Task: estimate the DFT-HSE06 result for substitutional nickel on the zirconium site in monoclinic ZrO$_{2}$ (ground-state configuration in each charge state) (remark: not checked against measurements).
Answer: transition level above valence band (-1/-2) 1.42 eV, pressure coefficient of the transition level's height above the valence band (-1/-2) 20 meV/GPa and pressure coefficient of the transition level's depth below the conduction band (-1/-2) -23 meV/GPa

Q: What does r²SCAN+rVV10 with HSE06 band edges give for substitutional arsenic on the aluminum site in AlSb (#216) (remark: spin-orbit coupling matters here, and is left out)?
A: The transition level above valence band (+1/0) is 0.69 eV and the transition level below conduction band (+1/0) is 1.07 eV.

Task: estimate the DD-r²SCAN result for substitutional cobalt on the hafnium site in monoclinic HfO$_{2}$ (#14) (spin state with total moment 4 μB for defect charge +1 and 5 μB for defect charge 0, metastable form of the defect at charge +1) (remark: the same atoms are lower as another defect; may be a broken-symmetry spin state; the host itself traps this carrier about as well).
Answer: transition level above valence band (+1/0) 0.78 eV and transition level below conduction band (+1/0) 5.80 eV

Q: What does DFT-HSE06 give for Cl adsorbed on free-standing monolayer 1T-ZrSe$_{2}$ (remark: depends on the cell's size; one charge is never the lowest in HSE06 (negative U); such values missed their lab check)?
A: The transition level above valence band (+1/0) is 0.45 eV, the transition level below conduction band (+1/0) is 0.76 eV and the transition level relative to the vacuum level (+1/0) is -5.73 eV.